Simulation summary

a free-standing (110) film of 8 cation layers cut from monoclinic (P21/c) HfO2 (with 3 HCl taken up on each face per 38 Å² cell) was studied in r2SCAN+rVV10 (remark: not checked against measurements; some molecules are loosely bound and turn easily; sensitive to the arrangement of H), where its mean bond length of Cl bound to 1 cation (at the face with the higher vacuum level) equals 2.49 Å, its mean Bader charge of Cl bound to 1 cation (at the face with the higher vacuum level) equals -0.66 e, its average bond length of 2-fold coordinated Cl at the surface with the higher vacuum level equals 2.56 Å, its average Bader charge of 2-fold cation-coordinated chlorine at the higher-vacuum-level surface equals -0.67 e, its average bond length of 3-fold coordinated O at the surface with the higher vacuum level equals 2.07 Å and its average Bader charge of 3-fold cation-coordinated oxygen at the higher-vacuum-level surface equals -1.28 e.